Calculated properties

crystal; symmetry; theory; remark; volume [Å³ per atom]
ordered NbMo2.5W0.5; Immm; HSE06; -; 16.0
Sc2YN3; Cmcm; r²SCAN; -; 14.6
Pt2Zr2HfSe10; C2/m; PET-MAD-S 1.6+D3(BJ) (machine-learned potential); -; 24.0
Ga2Zn3Ag3; C2/m; r²SCAN; -; 16.2
Hf2MgC; R3m; PBEsol; -; 17.8
Y6Ag4AlGa; I4/mmm; r²SCAN+rVV10; -; 23.3
Cu3InO2; Cmce; r²SCAN+rVV10; -; 15.5
Ba2SH2; P-3m1; PBEsol; -; 24.9
Cs2GeBr6; Fm-3m; HSE06; -; 36.9
ordered AlSb0.375P0.625; C2; HSE06; -; 24.6
Ru2OsFeTa12; Cm; MACE-MPA-0 (machine-learned potential); -; 16.8
CuFeAg2As2O8; P-4; HSE06; doubtful: it relaxed to a cell whose proportions differ from the given one's by over 8%; 15.0